formula & space group & method & result \\
\hline
NbOCl3·H2O & P2_1/m & r2SCAN & energy above competing phases -14 meV/atom \\
Be4N2S & Fd-3m & r2SCAN & energy above competing phases 75 meV/atom \\
BaCaCl8 & C2/m & r²SCAN+rVV10 & energy above competing phases 63 meV/atom \\
LaRhGeSi & Cmcm & r2SCAN & energy above competing phases -8 meV/atom; states at Fermi level 0.44 per eV per atom \\
K2MgCdP2 & Ibam & r²SCAN+rVV10 & energy above competing phases -4 meV/atom \\
lithium nickel copper silicide (Li5NiCuSi2) & P3m1 & r2SCAN & energy above competing phases 38 meV/atom; states at Fermi level 0.43 per eV per atom \\
NaHCl2 & C2/m & r²SCAN+rVV10 & energy above competing phases 34 meV/atom \\
KZn2Sb2 & I4/mmm & r²SCAN+rVV10 & energy above competing phases 7 meV/atom \\